DFT results

compound; system; method; remark; reaction energy (each species adsorbed separately) [eV]
reaction Cu(cod)* + O* → Cu* + cyclo[CH(O)CH2CH2CHCHCH2CH2CH]* on Cu(111); cod: 1,5-cyclooctadiene; r2SCAN+rVV10//rev-vdW-DF2; this method puts whole depositions too far uphill; 1.03